formula & space group & system & theory & remark & surface energy [J/m2] \\
\hline
CsLi2BiBr6(11-20) slab & R-3, #148 & 6.9 Å film & PET-OMat-S+D3(BJ) (machine-learned potential) & - & 0.19 \\
kotulskite (palladium monotelluride) & - & (10-10) surface plane, 10.8 Å film & SOGGA & - & 0.63 \\
Ba2GeNAs(010) slab & P21/m, #11 & 4.2 Å film & optPBE-vdW & doubtful: it includes the strain energy of another functional's geometry & 0.44 \\
Pt2Pd2Sn(001) slab & C2/m, #12 & 13.3 Å film & rev-vdW-DF2 & doubtful: it includes the strain energy of another functional's geometry & 2.04 \\
MoPd5(010) slab & Cmmm, #65 & 17.4 Å film & MS-B86bl & doubtful: it includes the strain energy of another functional's geometry & 1.45 \\
Pt5Pd3(110) slab & P4/mmm, #123 & 5.9 Å film & HSE06 & doubtful: it includes the strain energy of another functional's geometry & 1.82 \\
GdAg2(110) slab & I4/mmm, #139 & 13.0 Å film & PBEsol & - & 0.98 \\
BaMgAu(10-10) slab & P-62m, #189 & 7.0 Å film & rMS-RPBEl & doubtful: it includes the strain energy of another functional's geometry & 0.53 \\
Li4BaAs2(11-20) slab & R-3m, #166 & 11.1 Å film & SevenNet-l3i5 (machine-learned potential) & - & 0.66 \\
Co5Pt6Cu(010) slab & Cmmm, #65 & 5.7 Å film & PBEsol & - & 2.67 \\
orthorhombic perovskite NaCoF3(100) slab & - & 5.6 Å film & PET-OMat-S (machine-learned potential) & not the ground state & 0.49 \\
HfRuSi(010) slab & Pnma, #62 & 8.1 Å film & PET-OMAD-S (machine-learned potential) & - & 2.53 \\
Ag2Zn2Sn(100) slab & P4/mbm, #127 & 7.8 Å film & vdW-DF3-opt1 & doubtful: it includes the strain energy of another functional's geometry & 0.80 \\
Ca2Ti3O8(110) slab & C2/m, #12 & 15.7 Å film & rigid-ion Morse (force field) & - & 1.27 \\
Mg8In3(100) slab & C2/m, #12 & 9.6 Å film & mBEEF & doubtful: it includes the strain energy of another functional's geometry & 0.78 \\
Ru5Ni2(11-20) slab & R-3m, #166 & 6.6 Å film & HSE03 & doubtful: it includes the strain energy of another functional's geometry & 2.73 \\